bare monoclinic ZrO2(-111), surface Zr atom (bonded to 6 O, and to Cl of the adsorbate; 1.3 Å below the adsorbate-free surface's top heavy atom; one of 4 alike) beside reacted Si2Cl6 (split into Cl4Si2 (on O and Zr) and 2 × Cl (on Zr)), coverage 0.75 per nm² | r2SCAN ΔSCF on r2SCAN+rVV10 geometries (remark: its lab check passed, but had no case like this; its calibration, in a metal, may not carry over; other products may be lower; less sure for a transition metal in a compound) | Zr 3d5/2 core-electron binding energy (CEBE) from the adsorbate-free substrate's vacuum level on a scale anchored to one measured line: 186.72 eV